First-principles data

Crystal, System, Theory, Remark, Ionization potential [eV]
AlSe, "sheet, +1% biaxial strain in its plane", r2SCAN, -, 5.99
AgF (silver monofluoride), "2D form, ε_biax = +1% in plane", HSE06, -, 6.66
AsSbSeTe₂, 2D form, r2SCAN, doubtful, 5.64
InSe, sheet, vdW-DF-C09, -, 5.88
GaB₃N₂P₂, 2D form, LDA, doubtful, 5.40
Sb₂Se₃ (antimony(III) selenide), 2D form, HSE06@PBE, -, 5.41
GeSb₂Te₄ (GST-124), "2D form, +2% uniaxial strain along the shortest lattice vector", PBEsol, doubtful, 5.09
SnSeTe, sheet, HSE06, -, 5.69
Bi2O2ClBr, "sheet, +2% biaxial strain in its plane", r2SCAN, -, 7.72
NpI₃ (neptunium(III) iodide), 2D form, PBEsol+SOC, -, 4.50
SnInBiTe4, "sheet, +3% uniaxial strain along a shortest lattice vector", r2SCAN+D3(BJ), doubtful, 4.94
ZrSnS2Se2, "sheet, -0.5% biaxial strain in its plane", r2SCAN+rVV10, doubtful, 6.41
W₃MoS₇Se, 2D form, SCAN, doubtful, 5.83
K2O, sheet, optB88-vdW, -, 1.36
BiSbS₃, 2D form, PBEsol, -, 5.89
Sn2SeTe, "sheet, +1.2% biaxial strain in its plane", LDA, -, 4.24
TlF (thallous fluoride), 2D form, LDA, -, 5.90
As₂Se₃ (arsenic(III) selenide), "2D form, ε_biax = +2.4% in plane", HSE06@PBE, -, 5.53
ZrS2, "sheet, on the lattice of SnS2", r2SCAN, -, 6.77
PbI2, "sheet, -1% biaxial strain in its plane", r2SCAN, -, 6.65
Sb4S3Se3, "sheet, +2% biaxial strain in its plane", r2SCAN, doubtful, 5.78
SnS2, sheet, LDA, -, 6.89
ZrSnSSe₃, "2D form, uniaxially strained in-plane by +2%, normal to a shortest lattice vector, remaining dimensions unchanged", HSE06, doubtful, 6.52
B₂NSb, 2D form, LDA, -, 4.71
VCl₃ (vanadium trichloride), 2D form, r2SCAN+rVV10, -, 6.64
Zr₂SSe₃, 2D form, vdW-DF-cx, doubtful, 5.92
CdSnSeTe, "sheet, -1% biaxial strain in its plane", WC, doubtful, 4.67
ScSbSe₃, 2D form, HSE06, doubtful, 6.60
Sb₂S₃ (antimony(III) sulfide), "2D form, ε = +1.6% along the shortest lattice translation, zero transverse strain", PBEsol+D3, -, 5.58
PbFBr, "2D form, lattice fixed to that of PbFI", HSE06, -, 7.88
Hg₆TeS₃Se₂, 2D form, SCAN, doubtful, 5.36
AmOBr (americium(III) oxybromide), "2D form, ε_biax = +1.5% in plane", LDA+U+SOC, -, 6.42